compound  system  method  remark  result
amorphous hydrogenated silicon carbonitride (a-SiCN:H) containing 21 at.% hydrogen (Si<sub>46</sub>N<sub>32</sub>C<sub>26</sub>H<sub>28</sub> model)  reaction Si-C + NH3 → Si-NH2 + H-C of one molecule with one Si-C bond, precursor complex at one representative site, r(Si–C) = 1.88 Å, first shell of attacked Si: 2 N + 2 C, of leaving C: 1 H + 3 Si, at 109°, 114° and 116° from the C–Si bond  r2SCAN+rVV10  the glass is a bond-switching model  distance between the attacked Si and the leaving C 1.88 Å; internuclear distance r between the attacked silicon and the nitrogen of the attacking molecule 4.29 Å; distance of the transferred hydrogen atom from the molecule's nitrogen atom 1.02 Å; C(leaving)–H(transferred) distance 5.11 Å
a-SiC:H with 42 at.% H (modeled as Si<sub>40</sub>C<sub>44</sub>H<sub>60</sub>)  reaction Si-C + HF → Si-F + H-C of one molecule with one Si-C bond, at one 1.95 Å bond picked as typical, with the attacked Si bonded to 1 H and 3 C, and the leaving C to 4 Si at angles of 108°, 109° and 110° to the bond, with the molecule beside it, before it reacts  r2SCAN+rVV10  the glass is a bond-switching model  distance between the attacked Si and the leaving C 1.93 Å; internuclear distance r between the attacked silicon and the fluorine of the attacking molecule 3.69 Å; distance of the transferred hydrogen atom from the molecule's fluorine atom 0.96 Å; C(leaving)–H(transferred) distance 3.81 Å
amorphous hydrogenated silicon carbonitride (a-SiCN:H) containing 39 at.% hydrogen (Si<sub>36</sub>N<sub>22</sub>C<sub>28</sub>H<sub>54</sub> model)  reaction Si-C + H2 → Si-H + H-C of one molecule with one Si-C bond, at one 1.92 Å bond picked as typical, with the attacked Si bonded to 2 N and 2 C, and the leaving C to 4 Si at angles of 98°, 106° and 108° to the bond, in the product  r2SCAN+rVV10  the glass is a bond-switching model  distance between the attacked Si and the leaving C 3.22 Å; Si–H distance (attacked atom to the molecule's attacking atom) 1.44 Å; distance between the molecule's attacking and transferred hydrogen atoms 3.13 Å; C(leaving)–H(transferred) distance 1.11 Å
carbon-doped oxide (SiCOH) with one CH3 for every three Si (amorphous Si<sub>30</sub>C<sub>10</sub>O<sub>55</sub>H<sub>30</sub> model)  reaction Si-CH3 + NH3 → Si-NH2 + CH4 of one molecule with one Si-CH3 bond, precursor complex at one representative site, r(Si–C) = 1.83 Å, first shell of attacked Si: 3 O + 1 C, of leaving C: 3 H + 1 Si, at 109°, 111° and 112° from the C–Si bond  r2SCAN+rVV10  the glass is a bond-switching model  distance between the attacked Si and the leaving C 1.83 Å; internuclear distance r between the attacked silicon and the nitrogen of the attacking molecule 3.94 Å; distance of the transferred hydrogen atom from the molecule's nitrogen atom 1.02 Å; C(leaving)–H(transferred) distance 3.84 Å
porous OSG (SiCOH) with CH3/Si = 2/3 (Si<sub>27</sub>C<sub>18</sub>O<sub>45</sub>H<sub>54</sub> cell)  reaction Si-CH3 + H2O → Si-OH + CH4 of one molecule with one Si-CH3 bond, precursor complex at one representative site, r(Si–C) = 1.84 Å, first shell of attacked Si: 3 O + 1 C, of leaving C: 3 H + 1 Si, at 110°, 111° and 111° from the C–Si bond  r2SCAN+rVV10  the glass is a bond-switching model  distance between the attacked Si and the leaving C 1.83 Å; internuclear distance r between the attacked silicon and the oxygen of the attacking molecule 3.42 Å; distance of the transferred hydrogen atom from the molecule's oxygen atom 0.97 Å; C(leaving)–H(transferred) distance 3.80 Å
amorphous silicon oxycarbide with 9% C and no H (modelled as Si42C10O64)  reaction Si-C + HF → Si-F + H-C of one molecule with one Si-C bond, at one 1.89 Å bond picked as typical, with the attacked Si bonded to 2 O and 2 C, and the leaving C to 4 Si at angles of 84°, 103° and 112° to the bond, in the product  r2SCAN+rVV10  the glass is a bond-switching model  distance between the attacked Si and the leaving C 2.98 Å; internuclear distance r between the attacked silicon and the fluorine of the attacking molecule 1.61 Å; distance of the transferred hydrogen atom from the molecule's fluorine atom 3.48 Å; C(leaving)–H(transferred) distance 1.11 Å
SiOCN (amorphous, 11 at% H, model formula Si<sub>40</sub>O<sub>40</sub>N<sub>18</sub>C<sub>10</sub>H<sub>14</sub>)  reaction Si-C + HF → Si-F + H-C of one molecule with one Si-C bond, at one 1.98 Å bond picked for a low transition state, with the attacked Si bonded to 2 O, 1 N and 1 C, and the leaving C to 2 H and 2 Si at angles of 97°, 109° and 140° to the bond, with the molecule beside it, before it reacts  r2SCAN+rVV10  the glass is a bond-switching model  distance between the attacked Si and the leaving C 1.98 Å; internuclear distance r between the attacked silicon and the fluorine of the attacking molecule 4.46 Å; distance of the transferred hydrogen atom from the molecule's fluorine atom 0.96 Å; C(leaving)–H(transferred) distance 4.89 Å